First-principles data

| formula | symmetry | case | method | remark | result |
|---|---|---|---|---|---|
| ordered CdS0.5Se0.5 | P3m1, no. 156 | point defect As_S (site 2 of 2), dopant: As, 25% | PBE+D3(BJ) | doubtful | net spin magnetic moment per cell 0.177 μB; largest atomic spin magnetic moment 0.050 μB |
| WP(11-20) slab | P-6m2, no. 187 | slab thickness = 4.8 Å | DFT (PBEsol) | - | work function φ 4.53 eV |
| NbTaCN | R3m, no. 160 | - | DFT (PBE) | - | mean atomic volume 11.1 Å3/atom |
| ordered InSb0.25P0.75 | P-43m, no. 215 | - | DFT (PBEsol) | - | mass per unit volume 5.074 g/cm3; ⟨dNN⟩ 2.597 angstrom; lattice constant a 6.042 angstrom; P–neighbour distance averaged over the 4 closest atoms 2.577 angstrom; Sb–neighbour distance averaged over the 4 closest atoms 2.743 angstrom |
| hexagonal close-packed Ir(10-10) slab | - | slab thickness = 14.1 Å | DFT (r2SCAN) | - | ⟨dNN⟩ 2.678 angstrom; slab thickness d between the centres of the outermost atoms 12.34 angstrom; smallest interatomic separation 2.634 angstrom |
| ScCo2 | Fd-3m | Zr substituting for Sc, 12.5% Zr | DFT (PBE) | - | electronic density of states near the Fermi level (within about 0.4 eV) 1.204 states/eV per atom; spin polarization near the Fermi level -41.32 %; net spin magnetic moment per cell 13.21 μB; largest atomic spin magnetic moment 1.046 μB |
| MoW2S3Se3 | Cm, no. 8 | atomically thin sheet, N = 2 layers | DFT (LDA) | doubtful | ionization energy 5.59 eV |
| ordered Sn0.5Ge0.5N(0 1 0) slab | Ima2, no. 46 | slab thickness = 3.8 Å | DFT (PBEsol) | - | ⟨dNN⟩ 1.881 angstrom; slab thickness d between the centres of the outermost atoms 2.222 angstrom; smallest interatomic separation 1.750 angstrom |